SrReF6 (Fm-3m) was studied in r2SCAN+rVV10, where its net magnetization equals 0.38 μB/atom.
YTi3O6 (R3) was studied in HSE06 hybrid DFT, where its density of states N(E) averaged over approximately EF ± 0.4 eV equals 0.242 states/eV per atom and its energy of mixing ΔE_mix (reference states: Ti2O3 and Y2O3, both in space group R-3c) equals 113.8 meV per atom.
Within r2SCAN meta-GGA, ordered Al0.5Ga0.5O (Imm2) is found to have a bulk modulus of 116 GPa.
Within HSE06 hybrid DFT, a neutral Te vacancy (site 1 of 8) in MgCd5Hg2Te8 (Pm) (32-atom cell, from the pure elements) (remark: doubtful: it includes the strain energy of another functional's geometry) is found to have an energy of formation of 0.03 eV.
Tl2Cu2HfS4 (C2/m) was studied in N12 (remark: doubtful), where its CBM effective mass equals 0.46 mₑ.
Within r2SCAN+D3(BJ), neutral In_i in In5GaSe3S3 (P1) (36-atom cell, from the pure elements) is found to have an energy of formation of 1.70 eV.
Within MS-PBEl, the Ca2Pd6Ga (001) surface (C2/m) (11.7 Å film) is found to have a WF of 4.70 eV.
the Ti2TaZn6 (10-10) surface (P6/mmm) (12.6 Å film) was studied in HSEsol (remark: doubtful: it includes the strain energy of another functional's geometry), where its specific surface energy equals 1.89 J/m2.
LaPd4Ge2 (P42/mnm) was studied in MS-B86bl (remark: doubtful: it includes the strain energy of another functional's geometry), where its ΔEf equals -0.81 eV per atom.
Within DFT (PBEsol), Nb2VAu (P4/mmm) is found to have a calculated bandgap of 0.00 eV.
Within TASK, the SrAgBi (001) surface (P4/nmm) (7.5 Å film) is found to have a calculated bandgap of 0.47 eV.
BaNb4O6 (P4/mmm) was studied in DFT (PBEsol), where its density of states N(E) averaged over approximately EF ± 0.4 eV equals 0.265 states/eV per atom.
Within PBEsol+DMFT, the Ag2Cr2SiS6 (010) surface (C2/m) (5.1 Å film) (remark: not the ground state) is found to have a largest paramagnetic-state d-shell local moment at long times of 3.263 μB and a maximum instantaneous local moment of a d shell of 3.479 μB.
CaMg2V2O8 (R3m) was studied in r2SCAN meta-GGA (remark: doubtful: the cell and its end members may not have kept one structure), where its energy of mixing ΔE_mix (reference states: Ca3V2O8 and Mg3V2O8, both in space group R-3m) equals 65.95 meV per atom.
Within optB86b-vdW, the SrMg2PtGe (100) surface (I4mm) (8.8 Å film) (remark: doubtful: it includes the strain energy of another functional's geometry) is found to have a specific surface energy of 1.13 J/m2.
Within DFT (PBEsol), CuSn2As3 (Cc) is found to have a cell volume per atom of 25.3 Å³/atom.